Calculated properties

Compound, Symmetry, System, Theory, Remark, Result, lab value
Hf4GeC2P, "P-6m2, No. 187", -, DFT-r2SCAN, -, formation energy from the elements -1.09 eV per atom, -
Zr3ZnAl2, "P4/mmm, No. 123", -, optPBE-vdW, -, electronic density of states near the Fermi level (within about 0.2 eV) 0.873 states/eV per atom, -
Sc2Zr2Si3GeAs4, "Fmm2, No. 42", -, DFT (LDA), doubtful: it includes the strain energy of another functional's geometry, formation energy from the elements -0.74 eV per atom, -
zinc blende magnesium selenide, -, "ε_biax = +2.4% in the (001) plane, all other strains zero", M11-L, -, calculated lowest direct band-gap energy E_dir 3.208 eV, "unstrained MgSe (zinc blende, F-43m): band gap = 4.05 eV (300 K)"
Al4As3Sb, "Pmm2, No. 25", +0.5% (001) biaxial strain, DFT-PBEsol, -, volume per atom 24.5 Å^3/atom, -
Ba4CoCuO6, C2/m, -, HISS, doubtful: the cell and its end members may not have kept one structure, ΔE_mix vs. Immm Ba2CuO3 and Immm Ba2CoO3 -59.67 meV atom⁻¹, -
TiPt5P, "P4/mmm, No. 123", shear strain of +0.75% between the [110] and [001] directions, DFT-r2SCAN, -, mean nearest-neighbor separation 2.540 Å; d_min(Pt–first shell) 2.445 Å; maximum first-shell bond length around platinum 2.793 Å, -
La3Y3Zn3AlIn2, Imm2, -, DFT-PBEsol, -, electronic density of states near the Fermi level (within about 0.4 eV) 0.804 states/eV per atom, -
IrRhPt10, "C2/m, No. 12", +3% (001) biaxial strain, DFT-r2SCAN, -, volume per atom 15.3 Å^3/atom, -
B3PAsSb, "P3m1, No. 156", uniaxially strained by +1.6% along [0001], DFT-HSE06, -, calculated band gap E_g 1.02 eV, -
W3Li2, "I4/mmm, No. 139", -, BEEF-vdW, -, volume per atom 15.7 Å^3/atom, -
HfNbTa2Ge2, Cmcm, at 10 GPa, BEEF-vdW, -, electronic density of states near the Fermi level (within about 0.4 eV) 0.464 states/eV per atom, -
Li2InAlSe2S2, "C2, No. 5", -, DFT-r2SCAN, -, orientationally averaged effective hole mass (harmonic average) 0.635 m_0; maximum zone-centre phonon frequency ω_max of the modelled cell 427.1 cm^-1; ΔE_mix vs. I-4 Li2InAlSe4 and I-4 Li2InAlS4 4.441 meV atom⁻¹, -
W2Pt3, I4/mmm, -, DFT-HSE06, -, formation energy from the elements -0.27 eV per atom, -
Pd7Hg, "Fm-3m, No. 225", -, DFT-r2SCAN, -, density 12.65 g/cm3; mean nearest-neighbor separation 2.799 Å; lattice constant a 7.917 Å; mean distance between the mercury site and the 12 closest atoms 2.799 Å, -
RbLi2As, "R-3m, No. 166", -, WC, -, min. optical phonon freq. at Γ (imag. as negative) 42.70 cm^-1, -
alpha-titanium, -, uniaxially strained by +1% along [0001], HISS, -, electronic density of states near the Fermi level (within about 0.2 eV) 0.519 states/eV per atom; average Fermi velocity 4.495 10⁵ m/s, -
Ni2CuIn, "P4/mmm, No. 123", -, DFT-PBEsol, -, min. optical phonon freq. at Γ (imag. as negative) 125.9 cm^-1; ρ_ph(300 K) in the ab plane 10.09 μΩ·cm; c-axis ρ_e-ph at 300 K 4.938 μΩ·cm; electron-phonon coupling strength λ 0.118; electron MFP at 300 K 21.84 nm, -
K2CaPbO4, "P2/m, No. 10", -, SevenNet-l3i5 (machine-learned potential), -, volume per atom 16.4 Å^3/atom, -
Y4InAl, "P-6m2, No. 187", -, DFT (LDA), -, electronic density of states near the Fermi level (within about 0.2 eV) 1.379 states/eV per atom, -
YLu3O8, "Cm, No. 8", -, SOGGA11-X, -, calculated lowest direct band-gap energy E_dir 8.172 eV, -
LiRhSe2, "R-3m, No. 166", -, DFT (LDA), -, calculated lowest direct band-gap energy E_dir 0.670 eV, -
AlB2N3, "Imm2, No. 44", 20 GPa, DFT (LDA), -, volume per atom 6.7 Å^3/atom, -
CsMgRhCl6, "P312, No. 149", -, DFT-r2SCAN, -, static dielectric constant 5.3, -